Calculated properties

We ran r2SCAN on Pb6STe5 (C2/m, #12) ((010) in-plane biaxial strain of +2%) and found that its mean electron mass is 0.16 electron masses.
We ran PBEsol on NiFe3Co4 (P-4m2, #115) (at a pressure of 12 GPa) (remark: doubtful) and found that its magnetocrystalline anisotropy (positive for an easy axis) is -0.015 meV/atom and its magnetocrystalline anisotropy per volume (positive for an easy axis) is -0.238 MJ/m³.
We ran r2SCAN on 6H-ZnS (P63mc) (+1% biaxial strain in the (10-10) plane) and found that its energy relative to the unstrained cell is 1.508 meV/atom and its mean in-plane stress, positive in tension is 1.413 GPa.
We ran MACE-MPA-0 (machine-learned potential) on Cu3AsSeS3 (Aem2, #39) and found that its transverse speed of sound in a polycrystal is 2.136 km/s and its elastic Debye temperature is 265.6 K.
We ran PBEsol on Cd5SSeTe3 (R3m, #160) and found that its energy of formation is -0.43 eV per atom.
When Co3PdPt2 (Amm2) is calculated with EAM (force field), the lowest optical phonon at the zone centre (negative if imaginary) is 56.33 cm⁻¹.
When CdMgTe2 (P-4m2, #115) is calculated with LDA, the mean electron mass is 0.12 electron masses.
When C6FI2N3O6 (C2, #5) (+2% uniaxial strain parallel to [001]) is calculated with N12, the calculated smallest direct gap is 2.065 eV.